{"formula": "zeta-niobia", "case": "Cr interstitial defect (Cr_i)", "xc": "DFT (r2SCAN)", "remark": "a lower state may be missing", "unpaired electrons (charge +6)": 0.0, "unpaired electrons (charge +5)": 1, "unpaired electrons (charge +4)": 2, "unpaired electrons (charge +3)": 3, "unpaired electrons (charge +2)": 2, "unpaired electrons (charge +1)": 1}
{"formula": "ordered Mg0.75Cd0.25Te", "sg": "P-43m", "case": "Pd-on-Cd substitution (Pd_Cd), alloy with ordered site occupancies", "xc": "r²SCAN+rVV10", "remark": "the spin is unsure", "unpaired electrons (charge -1)": 1, "unpaired electrons (charge -2)": 0.0, "local moment on the Pd atom (charge -1, in its PAW sphere) [μB]": 0.52}
{"formula": "alpha-germanium monoselenide", "sg": "Pnma", "case": "Pt-on-Ge substitution (Pt_Ge)", "xc": "r²SCAN+rVV10", "remark": "the spin is unsure", "unpaired electrons (charge 0)": 0.0, "unpaired electrons (charge -2)": 0.0, "unpaired electrons (charge -3)": 1, "local moment on the Pt atom (charge -3, in its PAW sphere) [μB]": 0.27}
{"formula": "luzonite Ga3AlAs4", "sg": "P-43m", "case": "Ca on Al's site, an ordered alloy", "xc": "DFT (r2SCAN)", "unpaired electrons (charge 0)": 1, "unpaired electrons (charge -1)": 0.0}
{"formula": "ordered GeSe0.75S0.25", "sg": "P-1", "case": "Sn-on-Se substitution (Sn_Se), ordered alloy, Wyckoff position 2i, coordinated by 3 Ge at an average distance of 2.57 Å", "xc": "r²SCAN+rVV10", "remark": "a lower state may be missing", "unpaired electrons (charge -1)": 1, "unpaired electrons (charge -2)": 0.0, "local moment on the Sn atom (charge -1, in its PAW sphere) [μB]": 0.17}
{"formula": "ordered ZnSe0.25S0.75", "sg": "P-43m", "case": "Pd interstitial defect (Pd_i), alloy with ordered site occupancies", "xc": "DFT (r2SCAN)", "remark": "the spin is unsure; a lower state may be missing", "unpaired electrons (charge +1)": 1, "unpaired electrons (charge 0)": 0.0, "local moment on the Pd atom (charge +1, in its PAW sphere) [μB]": 0.54}
{"formula": "rhombohedral barium titanium oxide", "case": "Na-on-Ti substitution (Na_Ti)", "xc": "DFT (r2SCAN)", "unpaired electrons (charge 0)": 1, "unpaired electrons (charge -1)": 0.0, "unpaired electrons (charge -3)": 0.0, "local moment on the Na atom (charge 0, in its PAW sphere) [μB]": 0.00}